bare Ru(0001) vs. a-HfO$_{2}$ (6.7 OH/nm²), initial uptake of HfI4 after the inhibitor butylphosphonic acid (100 Pa; a full layer wherever it stays), partial pressure of the precursor: 10 Pa by transition-state theory on optB88-vdW//r2SCAN+rVV10 (no better than guessing on published processes) (remark: r2SCAN+rVV10 missed its lab check on sticking probabilities; first steps on ideal surfaces, not a film's selectivity; one patch of a glass that a learned potential made; this approach missed its lab check on selectivity; uptake on HfO2 is rough; uptake on Ru(0001) may be too low) -> decadic logarithm of the uptake rate ratio r(Ru(0001))/r(HfO$_{2}$) at 150 °C -44.5, decadic logarithm of the uptake rate ratio r(Ru(0001))/r(HfO$_{2}$) at 250 °C -35.9